Computed values

According to LDA, 1T-HfSe2 (No. 164) has a volume of 23.4 Å^3/atom.
According to PBEsol, Zn3S2Se (P3m1) has a frequency of the lowest Γ-point optical mode (negative values denote imaginary frequencies) of 57.04 1/cm.